{"compound": "Cr2I2OTe", "space_group": "Pmmn, #59", "system": "at a pressure of 1 GPa", "method": "rVV10", "remark": "doubtful", "max. atomic spin moment m_s [Bohr magnetons]": 1.994}